First-principles data

Na3 Sb1 Te3 [No. 198]; r²SCAN+rVV10; density ρ: 4.40 g/cc; E_compound − E_competing phases: 9 meV per atom; energy of cohesion: 2.73 eV atom⁻¹
Hg1 O3 Te1 [No. 62]; r2SCAN; density ρ: 7.76 g/cc; energy of cohesion: 3.06 eV atom⁻¹; vs expt.: Hg1 O3 Te1 (phase not stated): density = 7.66 g/cm³
hexagonal La2O2S [P-3m1]; r²SCAN+rVV10; density ρ: 5.78 g/cc; E_compound − E_competing phases: -117 meV per atom; energy of cohesion: 6.95 eV atom⁻¹; vs expt.: density = 5.81 g/cm³ (hexagonal)
Sb1 Tl3 [No. 221]; r2SCAN; density ρ: 10.05 g/cc; E_compound − E_competing phases: 51 meV per atom; energy of cohesion: 2.20 eV atom⁻¹; total density of states (TDOS) at E_F: 0.52 per eV per atom
As2 Ba1 Li2 Zn1 [No. 14]; r²SCAN+rVV10; density ρ: 4.84 g/cc; E_compound − E_competing phases: -26 meV per atom; energy of cohesion: 3.17 eV atom⁻¹
Hg3 K1 [No. 221]; r2SCAN; density ρ: 8.92 g/cc; E_compound − E_competing phases: 39 meV per atom; energy of cohesion: 0.78 eV atom⁻¹; total density of states (TDOS) at E_F: 0.39 per eV per atom
B1 Ta1 [No. 63]; r2SCAN; density ρ: 14.18 g/cc; E_compound − E_competing phases: -69 meV per atom; energy of cohesion: 7.96 eV atom⁻¹; total density of states (TDOS) at E_F: 0.20 per eV per atom; vs expt.: density = 14.2 g/cm³ (orthorhombic, 298 K)
Al2 Re1 [No. 139]; r2SCAN; density ρ: 9.25 g/cc; E_compound − E_competing phases: 75 meV per atom; energy of cohesion: 5.20 eV atom⁻¹; total density of states (TDOS) at E_F: 0.45 per eV per atom
Ac1 K1 Nb2 O6 [No. 123]; r2SCAN; density ρ: 6.80 g/cc; E_compound − E_competing phases: 12 meV per atom; energy of cohesion: 6.44 eV atom⁻¹; total density of states (TDOS) at E_F: 0.29 per eV per atom
Nb1 O6 Ti1 Y1 [No. 11]; r2SCAN; density ρ: 5.12 g/cc; E_compound − E_competing phases: 17 meV per atom; energy of cohesion: 6.99 eV atom⁻¹
Sn1 Ti3 [No. 63]; r2SCAN; density ρ: 6.04 g/cc; total density of states (TDOS) at E_F: 0.68 per eV per atom; vs expt.: Sn1 Ti3 (P63/mmc): density = 6 g/cm³
Bi1 Pb1 Pd2 [No. 187]; r2SCAN; density ρ: 11.72 g/cc; E_compound − E_competing phases: 3 meV per atom; energy of cohesion: 3.62 eV atom⁻¹; total density of states (TDOS) at E_F: 0.49 per eV per atom
Ge2 O6 Pt1 [No. 136]; r2SCAN; density ρ: 8.18 g/cc; E_compound − E_competing phases: 2 meV per atom; energy of cohesion: 4.81 eV atom⁻¹
Ba3 Cd2 Sb4 [No. 12]; r²SCAN+rVV10; density ρ: 5.96 g/cc; E_compound − E_competing phases: -11 meV per atom; energy of cohesion: 3.24 eV atom⁻¹; total density of states (TDOS) at E_F: 0.11 per eV per atom
Cs1 F4 O1 Ta1 [No. 12]; r2SCAN; density ρ: 5.46 g/cc; energy of cohesion: 5.54 eV atom⁻¹
La1 Mg1 Ni4 [No. 216]; r2SCAN; density ρ: 7.45 g/cc; E_compound − E_competing phases: -11 meV per atom; energy of cohesion: 4.28 eV atom⁻¹; total density of states (TDOS) at E_F: 0.63 per eV per atom